{"formula": "InGaZnO₄ in the amorphous phase", "case": "O atom (bonded to 3 Ga at 1.87 to 1.93 Å), quenched, defect-free, sample ID 3", "xc": "HSE06 on r2SCAN geometries", "remark": "such values missed their lab check; a learned potential made the glass", "oxygen-17 quadrupolar coupling C_Q [MHz]": 5.45}